{"formula": "wurtzite GaN", "sg": "P63mc", "case": "Mo on Ga's site, charge +1, 2 unpaired electrons", "xc": "r2SCAN", "distance from Mo to N (the 3 nearest N) [Å]": 1.98, "stretching force constant between Mo and N (the 3 nearest N) [eV/Å²]": 12.0, "distance from Mo to N (the 4th nearest N) [Å]": 2.02, "stretching force constant between Mo and N (the 4th nearest N) [eV/Å²]": 10.3}